First-principles data

## Mg3Gd (#225), neutral Mg vacancy (next to 4 Gd and 4 Mg), 32-atom cell, Mg-rich
MS0 results
remark: not the ground state; doubtful: it includes the strain energy of another functional's geometry
defect formation enthalpy ΔH_f: 0.9 eV

## Pt2Ag3 (#10)
HISS results
DOS within ~0.4 eV of E_F: 0.315 states/eV per atom